Calculated properties

[r2SCAN] N3Nb4 (space group #139), lanthanum on the niobium site, the lowest of the inequivalent sites: La Bader charge = 1.38 e, magnetic moment on the La atom = 0 μ_B, V_rel = 11.9 Å³, d_min(La-N) = 2.38 Å, d_min(La-Nb) = 3.07 Å